First-principles data

According to GGA-PBEsol, Pb_Ga (site 4 of 4) in monoclinic Ga2Al2AsSb3 (space group Pm, #6) (1 in 8) (remark: doubtful) has a substitution energy of 1.19 eV.

At the vdW-DF-cx level, Li_Ag (site 1 of 3) in trigonal Ag2Cu (space group P-3m1, #164) (1 in 24) (remark: doubtful: it includes the strain energy of another functional's geometry) shows a substitution energy of -0.52 eV.